V2TlCs3O6F2 (P-3m1) by r²SCAN+rVV10 => lowest optical vibration at Γ -24 cm⁻¹, highest vibration at Γ, without the longitudinal shift 914 cm⁻¹
La4O4Te3I4 (P2) by r²SCAN+rVV10 => lowest optical vibration at Γ 22 cm⁻¹, highest vibration at Γ, with the longitudinal shift 528 cm⁻¹
Pd6LuCaGe (P21/m) by r2SCAN => lowest optical vibration at Γ 52 cm⁻¹, highest vibration at Γ, without the longitudinal shift 294 cm⁻¹
H30Si14C6O25 (P1) by r²SCAN+rVV10 => lowest optical vibration at Γ 12 cm⁻¹, highest vibration at Γ, with the longitudinal shift 3150 cm⁻¹